Calculated properties

| Crystal | Space group | Case | Method | Remark | Result |
|---|---|---|---|---|---|
| TaIr | Pmma | Ca substituting for Ta (site 1 of 2), 1 in 12 | DFT (PBEsol) | - | mean density of states in a window of roughly ±0.4 eV centred on E_F 0.774 states/eV per atom |
| hexagonal Gd-Fe compound GdFe₅ | P6/mmm, No. 191 | neutral missing Fe atom (8-fold site), 36-atom supercell | DFT (PBEsol) | - | mean density of states in a window of roughly ±0.4 eV centred on E_F 1.071 states/eV per atom; spin polarization near the Fermi level -5.39 %; total magnetization of the cell 9.279 Bohr magnetons; highest spin magnetic moment among all atomic sites 7.138 Bohr magnetons |
| Ti2CoCu3Al2 | Pm | - | OFR2 | - | mean density of states in a window of roughly ±0.4 eV centred on E_F 0.683 states/eV per atom |
| orthorhombic Ir-Ni-Cu-Al compound IrNi₂CuAl₄ | Pmm2, No. 25 | - | SevenNet-0 (machine-learned potential) | doubtful: it relaxed to a cell whose proportions differ from the given one's by over 8% | heat of formation -0.65 eV atom⁻¹ |
| In3AsSSe2 | Pmn21 | (100) surface, 6.2 Å film | BEEF-vdW | - | ionization potential 5.78 eV |
| orthorhombic RbAu₂PSe₄ (001) surface | I222, No. 23 | 13.1-Å-thick slab | HSE06 hybrid DFT | - | computed smallest direct gap 2.592 eV |
| orthorhombic La₂YLuO₄Te₂ | Amm2, No. 38 | - | DFT-LDA | - | computed bandgap 1.53 eV |
| rhombohedral Hf-Mn-Ga compound Hf₂Mn₃Ga | R-3m, No. 166 | Sc-for-Hf substitution, 1-in-8 replacement | r²SCAN+SOC | - | mean density of states in a window of roughly ±0.4 eV centred on E_F 0.880 states/eV per atom |